Computed values

At the r2SCAN+D3(BJ) level, gallium aluminum selenide (GaAlSe₃) (C2/m) shows an atomic volume of 24.4 Å³ per atom.
At the r2SCAN meta-GGA level, Ce at the Ta position in alpha-Ta₂C (P3̄m1) (1 in 18) shows a density of electronic states g(E) within roughly 0.4 eV on either side of the Fermi level of 0.377 states/eV per atom.